| Crystal | Symmetry | System | Theory | Remark | Result |
|---|---|---|---|---|---|
| rhombohedral Sc4PtNi2Ga | R-3m | - | r2SCAN+rVV10 | - | near-Fermi-level density of states (DOS, window half-width ≈ 0.2 eV) 0.594 states/eV per atom |
| orthorhombic Cr3Fe5 | Cmmm | - | mBEEF | doubtful | near-Fermi-level density of states (DOS, window half-width ≈ 0.2 eV) 0.816 states/eV per atom; degree of spin polarisation around EF -38.49 %; highest spin magnetic moment among all atomic sites 2.332 μB |
| TiCu2Al | Fm-3m | - | AM05 | - | near-Fermi-level density of states (DOS, window half-width ≈ 0.2 eV) 0.421 states/eV per atom; mean Fermi velocity ⟨vF⟩ 4.994 10⁵ m/s; isotropic shear modulus μ (Hill approximation) 66.17 GPa; modulus of elasticity (Hill average) 172.6 GPa; second-order elastic constant C11 185.9 GPa; second-order elastic constant C12 127.4 GPa |
| Au | Fm-3m | +2.4% uniaxial strain along [110] | WC | - | near-Fermi-level density of states (DOS, window half-width ≈ 0.2 eV) 0.290 states/eV per atom; mean Fermi velocity ⟨vF⟩ 13.27 10⁵ m/s |
| tetragonal NbBAsO | P4/nmm | - | HSE06 | - | near-Fermi-level density of states (DOS, window half-width ≈ 0.2 eV) 0.300 states/eV per atom |
| monoclinic Au4AgBi | C2/m | - | MS1 | - | near-Fermi-level density of states (DOS, window half-width ≈ 0.2 eV) 0.276 states/eV per atom |
| monoclinic Mo5Cu | C2/m | - | SOGGA11 | - | near-Fermi-level density of states (DOS, window half-width ≈ 0.2 eV) 0.769 states/eV per atom |
| GeSi7 | R-3m | +2.4% biaxial strain in the (0001) plane | MS2 | - | near-Fermi-level density of states (DOS, window half-width ≈ 0.2 eV) 0.444 states/eV per atom |